Ti₁₂SnSb₃(102) (No. 47) by r²SCAN => surface energy σ 1.68 J m-2
PrSeBr (No. 14) by r2SCAN+rVV10 => density ρ 5.31 g/cm3, E_compound − E_competing phases 18 meV per atom
LiFeSi4O10 (P2/c) by r2SCAN+U (remark: the magnetic order is undecided) => max. atomic moment 3.83 μB, magnetisation μ_0M 0.26 T, min(E_non-FM) − E_FM -1 meV per magnetic atom
Y₁₇Zr₆TiO₃₆ (No. 1) by r²SCAN (remark: the magnetic order is undecided) => max. atomic moment 1.24 μB, magnetisation μ_0M 0.01 T, min(E_non-FM) − E_FM 0.0 meV per magnetic atom
cubic perovskite cesium calcium fluoride (No. 221) by r2SCAN+U, scaled to measurement => Mn²⁺ emission energy (r2SCAN+U) 2.22 eV
Ag₄ZrSe₄ (No. 121) by r2SCAN+rVV10 => density ρ 6.06 g/cm3, E_compound − E_competing phases 80 meV per atom, cohesive energy per atom 3.80 eV atom⁻¹
CaFe₄B₄ (No. 86), double counting: fixed, kelvin: 600 by r2SCAN+DMFT at 600 K with a fixed double counting => percentage of magnetic-ion-derived states at the poorer edge of the DMFT gap E_g, reported as 0 if E_g is zero or set by a wide band 0.00 %
CaIrSn (No. 62) by r²SCAN => ΔE_f -0.64 eV atom⁻¹
CdBe₄Te₅ (No. 119), tellurium-site arsenic by the study of a defect (r2SCAN+rVV10, against HSE06's band edges) => defect formation energy E_f (E_F at midgap, most favorable chemical potentials) -0.24 eV
Y2Zr3Si4 (P41212), (103) surface by r2SCAN+rVV10 => surface energy σ 2.02 J m-2
Sr₄Nb₃O₁₀ (No. 14) by r2SCAN+rVV10 => V/N 13.6 Å^3/atom
PrAsO(011) (No. 44) by r²SCAN (remark: on the O side of (011), N next to Pr, H to O) => dissociative chemisorption energy of NH₃ with fragments on neighbouring sites at the r²SCAN level -0.15 eV
matlockite-type strontium fluorobromide by HSE06+D3 => V/N 21.1 Å^3/atom
CuGeSiP3 (Cm) by derived from HSE06, and from the study of doping limits (r2SCAN, against HSE06's band edges) => width of the Fermi-level window between the doping limits 1.69 eV
Rb₃V₅O₁₄ (No. 157) by r²SCAN => ΔE_f -2.55 eV atom⁻¹
Ag₂BeSnS₄ (No. 121) by DD-RSH-CAM with spin-orbit coupling => calculated E_g^dir − E_g (DD-RSH-CAM) 0.00 eV